Al6 In5 O18 Sc1 (space group Cm)
functional: r2SCAN meta-GGA
E_f: -2.71 eV per atom

Ta20C19 (space group C2/m), (001) surface
functional: r2SCAN meta-GGA
WF: 3.43 eV

Bi1 P9 (space group P21)
functional: HSE06 hybrid DFT
volume: 27.7 Å³/atom

Hf7 O32 W1 Zr8 (space group I-42m)
functional: r2SCAN meta-GGA
remark: the magnetic order is undecided
net spin moment: 0.04 μ_B/atom